First-principles data

r2SCAN predicts that Ni at the bcc Mo Σ5 (310)[001] symmetric tilt GB (substitutional at the most compressed Mo site, one solute per 0.78 nm²) (remark: this method missed its lab check) has a segregation energy relative to a substitutional site in bulk Mo (negative = favorable segregation) of -0.03 eV.